DFT results

Q: What does r²SCAN give for the (010) orthorhombic HgZnSeTe surface (Pmn2₁) (8.7 Å film)?
A: The nearest-neighbor distance averaged over all atoms is 2.573 angstrom, the separation of the film's two opposite outermost atomic planes is 6.801 angstrom and the separation of the closest pair of atoms is 2.530 angstrom.

Task: estimate the r²SCAN result for the (11-20) surface of Ti3TaAl2C2 (P3m1) (6.1 Å film).
Answer: nearest-neighbor distance averaged over all atoms 2.212 angstrom, separation of the film's two opposite outermost atomic planes 4.640 angstrom and separation of the closest pair of atoms 1.983 angstrom

Q: What does HSE give for the (001) cubic MnTiF₆ surface (Fm3̄m) (15.8 Å film)?
A: The nearest-neighbor distance averaged over all atoms is 1.885 angstrom, the separation of the film's two opposite outermost atomic planes is 15.73 angstrom and the separation of the closest pair of atoms is 1.753 angstrom.

Task: estimate the GGA-PBEsol result for the (101̄0) hexagonal Ru₃Co surface (P6₃/mmc) (9.1 Å film).
Answer: nearest-neighbor distance averaged over all atoms 2.537 angstrom, separation of the film's two opposite outermost atomic planes 7.437 angstrom and separation of the closest pair of atoms 2.520 angstrom

Task: estimate the GGA-PBEsol result for a (010) film of CaMg5Sn6 (about 14 Å thick ({110} on the underlying tetragonal axes), with Li for the outermost Mg).
Answer: nearest-neighbor distance averaged over all atoms 3.062 angstrom, thickness between the outermost atoms 11.87 angstrom and distance from a substituted site to the nearest host atom in the film 3.023 angstrom

Q: What does r²SCAN give for the (112̄0) trigonal TiTaW surface (P3m1) (9.0 Å film)?
A: The nearest-neighbor distance averaged over all atoms is 2.651 angstrom, the separation of the film's two opposite outermost atomic planes is 6.676 angstrom and the separation of the closest pair of atoms is 2.626 angstrom.

Q: What does HSE06+D3 give for a freestanding sheet of orthorhombic MoSSe (Pmmn) (4 layers)?
A: The nearest-neighbor distance averaged over all atoms is 2.421 angstrom, the thickness between the outermost atoms is 22.63 angstrom and the average interlayer spacing is 6.428 angstrom.

Task: estimate the GGA-PBEsol result for a (11-20) film of TiAuAl (about 9 Å thick, with Ga for the outermost Al).
Answer: nearest-neighbor distance averaged over all atoms 2.650 angstrom, thickness between the outermost atoms 6.978 angstrom and distance from a substituted site to the nearest host atom in the film 2.685 angstrom

Q: What does GGA-PBEsol give for a (100) slab of CaScTaIr₂ (about 9 Å thick, with Cu for the outermost Ir)?
A: The nearest-neighbor distance averaged over all atoms is 2.572 angstrom, the thickness between the outermost atoms is 6.552 angstrom and the distance from a substituted site to the nearest host atom in the film is 2.490 angstrom.

Task: estimate the r²SCAN result for the (100) orthorhombic Ni₂AgSn surface (Ama2) (4.4 Å film).
Answer: nearest-neighbor distance averaged over all atoms 2.531 angstrom, separation of the film's two opposite outermost atomic planes 2.583 angstrom and separation of the closest pair of atoms 2.397 angstrom

Q: What does r²SCAN give for the (11-20) surface of ScZrPSe (R3m) (5.5 Å film)?
A: The nearest-neighbor distance averaged over all atoms is 2.547 angstrom, the separation of the film's two opposite outermost atomic planes is 4.030 angstrom and the separation of the closest pair of atoms is 2.481 angstrom.

Q: What does GGA-PBEsol give for the (100) orthorhombic Gd₂B₃C₂ surface (Cmmm) (8.5 Å film)?
A: The nearest-neighbor distance averaged over all atoms is 1.771 angstrom, the separation of the film's two opposite outermost atomic planes is 6.808 angstrom and the separation of the closest pair of atoms is 1.442 angstrom.

Q: What does HSE give for the (101̄1) rhombohedral Na₂Li₂PbSb₂ surface (R3̄m) (8.4 Å film)?
A: The nearest-neighbor distance averaged over all atoms is 2.855 angstrom, the separation of the film's two opposite outermost atomic planes is 6.335 angstrom and the separation of the closest pair of atoms is 2.679 angstrom.

Task: estimate the r²SCAN result for the (001) monoclinic WTiO₄ surface (P2₁) (10.1 Å film).
Answer: nearest-neighbor distance averaged over all atoms 1.911 angstrom, separation of the film's two opposite outermost atomic planes 12.14 angstrom and separation of the closest pair of atoms 1.697 angstrom

Q: What does r²SCAN give for the (100) monoclinic IrBiSb surface (P2₁/c) (18.3 Å film)?
A: The nearest-neighbor distance averaged over all atoms is 2.641 angstrom, the separation of the film's two opposite outermost atomic planes is 16.58 angstrom and the separation of the closest pair of atoms is 2.524 angstrom.

Task: estimate the GGA-PBEsol result for a (010) film of TlF (about 9 Å thick, with In for the outermost Tl).
Answer: nearest-neighbor distance averaged over all atoms 2.333 angstrom, thickness between the outermost atoms 5.999 angstrom and distance from a substituted site to the nearest host atom in the film 2.246 angstrom

Task: estimate the r²SCAN result for the (0001) rhombohedral Ba₄Zn₂In surface (R3̄m) (9.3 Å film).
Answer: nearest-neighbor distance averaged over all atoms 3.533 angstrom, separation of the film's two opposite outermost atomic planes 7.165 angstrom and separation of the closest pair of atoms 3.498 angstrom

Q: What does r²SCAN give for the (100) tetragonal Mg₅La₂Sc surface (I4/mmm) (5.0 Å film)?
A: The nearest-neighbor distance averaged over all atoms is 3.041 angstrom and the separation of the closest pair of atoms is 2.931 angstrom.

Q: What does GGA-PBEsol give for a (101̄0) slab of KSrBi (about 10 Å thick, with P for the outermost Bi)?
A: The nearest-neighbor distance averaged over all atoms is 3.074 angstrom, the thickness between the outermost atoms is 8.155 angstrom and the distance from a substituted site to the nearest host atom in the film is 2.904 angstrom.

Q: What does r²SCAN give for the (100) tetragonal VMoTaO₆ surface (P4̄2₁m) (9.5 Å film)?
A: The nearest-neighbor distance averaged over all atoms is 1.889 angstrom, the separation of the film's two opposite outermost atomic planes is 9.759 angstrom and the separation of the closest pair of atoms is 1.790 angstrom.

Task: estimate the HSE result for the (010) surface of InAl2B2As5 (Cm) (3.8 Å film).
Answer: nearest-neighbor distance averaged over all atoms 2.176 angstrom, separation of the film's two opposite outermost atomic planes 3.397 angstrom and separation of the closest pair of atoms 1.981 angstrom

Q: What does r²SCAN give for the (100) monoclinic Mg₃La₂Pd₂ surface (C2/m) (4.8 Å film)?
A: The nearest-neighbor distance averaged over all atoms is 2.648 angstrom, the separation of the film's two opposite outermost atomic planes is 2.981 angstrom and the separation of the closest pair of atoms is 2.606 angstrom.

Q: What does r²SCAN give for the (100) tetragonal Mg₄RhCu surface (I422) (9.5 Å film)?
A: The nearest-neighbor distance averaged over all atoms is 2.616 angstrom, the separation of the film's two opposite outermost atomic planes is 8.292 angstrom and the separation of the closest pair of atoms is 2.584 angstrom.

Task: estimate the GGA-PBEsol result for the (100) tetragonal TaFePt₂ surface (I4/mmm) (5.7 Å film).
Answer: nearest-neighbor distance averaged over all atoms 2.670 angstrom, separation of the film's two opposite outermost atomic planes 3.817 angstrom and separation of the closest pair of atoms 2.624 angstrom

Q: What does GGA-PBEsol give for the (101̄0) rhombohedral InBiSe₂ surface (R3̄m) (11.0 Å film)?
A: The nearest-neighbor distance averaged over all atoms is 2.840 angstrom, the separation of the film's two opposite outermost atomic planes is 9.621 angstrom and the separation of the closest pair of atoms is 2.701 angstrom.

Task: estimate the r²SCAN result for the (100) monoclinic Hf₅CN₄ surface (C2/m) (9.2 Å film).
Answer: nearest-neighbor distance averaged over all atoms 2.155 angstrom, separation of the film's two opposite outermost atomic planes 8.019 angstrom and separation of the closest pair of atoms 2.026 angstrom

Q: What does GGA-PBEsol give for the (001) tetragonal CaMn₄Ge₆ surface (I4̄2m) (13.1 Å film)?
A: The nearest-neighbor distance averaged over all atoms is 2.431 angstrom, the separation of the film's two opposite outermost atomic planes is 12.79 angstrom and the separation of the closest pair of atoms is 2.295 angstrom.

Task: estimate the r²SCAN result for the (110) tetragonal Ni₄ZnAl₃ surface (P4/mmm) (4.0 Å film).
Answer: nearest-neighbor distance averaged over all atoms 2.437 angstrom, separation of the film's two opposite outermost atomic planes 2.293 angstrom and separation of the closest pair of atoms 2.411 angstrom

Task: estimate the HSE result for the (112̄0) rhombohedral BeZn₃S₂Se₂ surface (R3m) (9.5 Å film).
Answer: nearest-neighbor distance averaged over all atoms 2.256 angstrom, separation of the film's two opposite outermost atomic planes 8.393 angstrom and separation of the closest pair of atoms 2.004 angstrom

Task: estimate the r²SCAN result for the (112̄0) trigonal Ga₄NP₃ surface (P3m1) (3.7 Å film).
Answer: nearest-neighbor distance averaged over all atoms 2.120 angstrom, separation of the film's two opposite outermost atomic planes 2.504 angstrom and separation of the closest pair of atoms 1.853 angstrom

Task: estimate the HSE result for the (110) cubic RbKMnF₆ surface (F4̄3m) (11.8 Å film).
Answer: nearest-neighbor distance averaged over all atoms 2.037 angstrom, separation of the film's two opposite outermost atomic planes 11.23 angstrom and separation of the closest pair of atoms 1.787 angstrom

Q: What does GGA-PBEsol give for the (100) surface of Nb3AsP2 (Fdd2) (5.9 Å film)?
A: The nearest-neighbor distance averaged over all atoms is 2.477 angstrom, the separation of the film's two opposite outermost atomic planes is 5.052 angstrom and the separation of the closest pair of atoms is 2.355 angstrom.